According to r2SCAN, CaWO4 (I41/a) (-0.75% biaxial strain in the (001) plane) (remark: without LO-TO splitting) has an ω_max(Γ) of 929 cm-1. Measurements on unstrained CaWO4 (scheelite, I41/a) find a highest zone-centre phonon of 912 cm⁻¹ (single crystal, Raman, Ag mode).
At the PBEsol level, CdHg3S3Te (Pmn2_1) shows a calculated bandgap of 0.00 eV.
At the r2SCAN+D3(BJ)-ATM level, TiVMo2O6 (R3) (remark: doubtful) shows an average volume per atom of 10.7 Å^3/atom.
At the HSE06 level, LuSbSe (I4/mmm) shows an average volume per atom of 24.4 Å^3/atom.
At the GW (G0W0 from PBE) level, Na2Ga2O2SSe (Pm) shows a calculated bandgap of 4.01 eV.
According to MACE-MPA-0+D3(BJ) (machine-learned potential), Ba2ZnO3 (Pnma) (on the lattice of Sr2ZnO3) (remark: without LO-TO splitting) has an ω_max(Γ) of 549 cm-1.
At the r2SCAN level, TiSnS2Te2 (C2) shows a calculated direct band gap of 1.120 eV.
According to r2SCAN, HfZr5AuSn (Pmm2) has a density of states within about 0.4 eV of the Fermi energy of 0.795 states/eV per atom, a max. Γ phonon freq. (computed cell) of 256.4 cm-1 and a ΔH_mix relative to Zr6AuSn (Pm-3) and Hf6AuSn (Pm-3) of 1.974 meV/atom.
At the N12 level, CdZnSSe (P-4m2) (on the lattice of MgZnSSe) shows an ε(0) of 9.2.
At the r2SCAN+rVV10 level, Hf6ZnAg5 (Cmm2) shows an average volume per atom of 18.9 Å^3/atom.
According to r2SCAN+rVV10, Mo2AlNi (Cmmm) (remark: doubtful) has a density of states within about 0.2 eV of the Fermi energy of 0.561 states/eV per atom.
According to HSE06, MnBeZn2O4 (I-42m) (on the lattice of MgBeZn2O4) has a wavenumber of the lowest-lying optical phonon at the Brillouin zone centre (negative if imaginary) of 146.7 cm-1.
At the PET-OMAD-S (machine-learned potential) level, TiAgAl5 (P4/mmm) (remark: doubtful: it relaxed to a cell whose proportions differ from the given one's by over 8%; without LO-TO splitting) shows an ω_max(Γ) of 328 cm-1.
At the PBEsol level, TiRuFeGe (F-43m) (-1.5% uniaxial strain along [001]) (remark: without LO-TO splitting) shows an ω_max(Γ) of 283 cm-1.
At the BEEF-vdW level, CaZn2Ga4 (I4/mmm) shows a density of states within about 0.2 eV of the Fermi energy of 0.311 states/eV per atom.
At the HISS level, ordered Ga0.2Al0.8N (I-4) shows an average volume per atom of 10.4 Å^3/atom.
At the PBEsol level, RuNiAl2 (Cmmm) shows an enthalpy of formation of -0.71 eV per atom.
According to PBEsol, Pb2Sn2SeS2Te (Cm) has a S-wave velocity of the polycrystalline material of 1.970 km/s and an elastic Debye temperature θ_D of 217.1 K.
According to HSEsol+SOC, LiYSe2 (I4_1/amd) (on the lattice of LiYS2) has a wavenumber of the lowest-lying optical phonon at the Brillouin zone centre (negative if imaginary) of 80.43 cm-1.
According to LDA, Ca2Zn2OSe2F2 (I4/mmm) has a m_e* of 0.35 mₑ.
At the PET-OMAD-S+D3(BJ) (machine-learned potential) level, Cd2Pb2S3Te (R3m) shows a wavenumber of the lowest-lying optical phonon at the Brillouin zone centre (negative if imaginary) of -31.11 cm-1.
At the WC level, Sc4PSe3 (Pm-3m) (+1% biaxial strain in the (111) plane) shows an average volume per atom of 19.4 Å^3/atom.
At the PBEsol level, RbK2LaI6 (R3) shows a bulk modulus B_0 of 9 GPa.
According to GAM, PtIrAl2 (Fm-3m) has a calculated bandgap of 0.00 eV.